orthorhombic V₃RuCo₂Si₃ (Imm2, orthorhombic) | GGA-PBEsol | volume per atom 13.9 Å^3/atom